Calculated properties

gaseous WF5(SH)⁺, doublet, cation of: pentafluoro(sulfanyl)tungsten; ωB97X-D3(BJ); Hirshfeld spin population on the sulfanyl ligand: 0.96
pristine cobalt (0001) substrate, C atom (bonded to H and 2 C, and to Co of the surface; C-C 1.42 to 1.44 Å, C-surface Co 2.04 Å; one of 3 alike) of intact adsorbed aniline, coverage 1.19 per nm²; RPBE ΔSCF on r2SCAN+rVV10 geometries (remark: its lab check passed, but had no case like this); core-level C 1s binding energy (from the Fermi level, calibrated to one measured line): 284.50 eV
a-In-Ga-O (cation ratio In:Ga = 1:1), In atom (bonded to 5 O at 2.02 to 2.22 Å), defect-free, quenched sample 3; r²SCAN (remark: such values missed their lab check, which had only other elements; a learned potential made the glass); quadrupole coupling C_Q of ¹¹⁵In: -311 MHz; field-gradient asymmetry η: 0.50
reaction Ru(chd)(CO)3* + O* → Ru(cyclo[CH2CHCHCHCHCH])(CO)3* + OH* on Ru(0001), chd: 1,3-cyclohexadiene; harmonic transition-state theory on optB88-vdW//rev-vdW-DF2 (remark: the same calculation in rev-vdW-DF2 missed its lab check on barriers); log10 of the forward rate constant in s⁻¹ (200 °C, per site at unit coverages): -4.3; log10 of the forward rate constant in s⁻¹ (300 °C, per site at unit coverages): -1.3; log10 of the forward rate constant in s⁻¹ (400 °C, per site at unit coverages): 0.8; log10 of the backward rate constant in s⁻¹ (300 °C, per site at unit coverages): 0.0
isolated Al atom on a suspended pristine 1H-WS2 monolayer; r2SCAN+rVV10 (remark: not checked against measurements); barrier to pass through the sheet from where it lands: 4.20 eV
gaseous CH2=NH, name: methanimine; r2SCAN-D4//ωB97X-D3(BJ) (remark: this method's mean absolute error is over its lab check's limit); vertical ionization energy: 10.45 eV
CH2OH adsorbed on the (131) surface of C54-phase TiSi2 with mixed Si/Ti termination (lattice parameters a < b < c); RPBE//rev-vdW-DF2 (remark: the same calculation in rev-vdW-DF2 missed its lab check); formation energy (against CH4(g), H2O(g) and H2(g)): 1.20 eV
otherwise clean Si(001)-2×1, reaction H* + H* → H2(g) (recombinative desorption) at the two atoms of one dimer (Ge-H and Ge-H), 2.36 nm² cell; rev-vdW-DF2//r2SCAN+rVV10 (remark: r2SCAN+rVV10 missed its lab check on barriers; a higher saddle may lie on the way; other bonds change too; the surface rearranged as it relaxed); activation barrier: 1.79 eV; reverse barrier (from the adsorbed products): 0.90 eV
polar Pca2₁ phase of HfO2 with 6.25 cat.% Al and compensating vacancies on 1.56% of O sites, stress-free, one quasi-random Hf30Al2O63 cell, lowest unconstrained path found for polarization reversal in 32 formula units; r2SCAN+rVV10 (remark: the saddle is unconfirmed); volume per cation site (at the transition state): 32.96 Å³; calculated band gap (at the transition state): 4.4 eV
Zr–N bond cleavage in Zr(OH)3-NHZr(OH)3 (a cluster model of an oxidized zirconium nitride surface) by OH⁻ in aqueous solution, 3 further explicit waters, etchant at 1 mol/L, hydrolysis; ωB97M-V/C-PCM//B3LYP-D4 (remark: this method missed its lab check; the change with temperature is unreliable; rough, as its top isn't a saddle; the metal has fewer neighbors than in many solids, so may react far more easily than its film; the metal may hold too few waters; ωB97M-V's barriers on metals are below measured ones; forms with a further bridge, which can be much lower, were left out); log10 of the Eyring rate per bond in s⁻¹ (80 °C, 1 mol/L of etchant): 6.1
NiSi (Pnma), stoichiometric crystal; r2SCAN + transition-state theory with r2SCAN vibrations (remark: this method missed its lab check on diffusion in compounds; a lower path may exist); Arrhenius activation energy at 300 °C of the net-transport (not tracer) diffusivity of whole formula units (along c): 3.39 eV; log10 of the net-transport (not tracer) diffusivity of whole formula units in cm²/s at 100 °C (along c): -44.7; log10 of the net-transport (not tracer) diffusivity of whole formula units in cm²/s at 300 °C (along c): -28.7; log10 of the net-transport (not tracer) diffusivity of whole formula units in cm²/s at 400 °C (along c): -24.3; prefactor of the net-transport (not tracer) diffusivity of whole formula units (along c): 10 cm²/s; activation volume of the net-transport (not tracer) diffusivity of whole formula units (along c): 0.62 atomic volumes
cubic O3Sc2, aluminum in an interstitial position; HSE06 (remark: a lower state may be missing; this method missed its lab check); highest stable charge: 3 e; lowest stable charge: 0.00 e